Task: estimate the HSE06@PBE result for the (110) face of behierite (BTaO4) (8.8 Å film).
Answer: electron affinity (EA) 3.91 eV